At the PET-OMat-S (machine-learned potential) level, Cd8MgSnS2Te4Se4 (#10) (remark: doubtful: the cell and its end members may not have kept one structure) shows a mixing energy relative to Cd4SnSTe2Se2 and Cd4MgSTe2Se2 in the C2/m structure of 1.586 meV per atom.